DFT results

a mean-field microkinetic model on r2SCAN+rVV10//rev-vdW-DF2 (worse than guessing on published processes) predicts that the Ru(butadiene)(ethylbenzene)/CH3CH2OH thermal ALD process for Ru on Ru(0001) (doses: 10 Pa for 2 s then 100 Pa for 10 s, with 5 s purges, PhEt: ethylbenzene) (remark: this model missed its lab check; the precursor already loosens a ligand as it lands; the model has no sink for the precursor's carbon, so any that stays limits growth; no growth of Ru, with solid C favoured; that may be false, as this functional puts deposition too far uphill) has a net Ru growth per cycle (100 °C) of 0.00 atoms/nm², a net Ru growth per cycle (200 °C) of 0.00 atoms/nm², a net Ru growth per cycle (300 °C) of 0.00 atoms/nm² and a net Ru growth per cycle (400 °C) of 0.00 atoms/nm².
a mean-field microkinetic model on rev-vdW-DF2 (worse than guessing on published processes) gives thermal ALD of RuSi on Ru/Si-terminated CsCl-type RuSi(110) from Ru(acac)3, then SiH3N(CH3)2 (doses: 10 Pa for 2 s then 100 Pa for 10 s, with 5 s purges, acac: acetylacetonate) (remark: this model missed its lab check; the model has no sink for the precursor's carbon, so any that stays limits growth; saturation is unsure, as dense layers rebuild the surface; no growth of RuSi, with solid SiO2 favoured; that may be false, as this functional puts deposition too far uphill) a net Ru growth per cycle (200 °C) of 0.00 atoms/nm² and a net Si growth per cycle (200 °C) of 0.00 atoms/nm².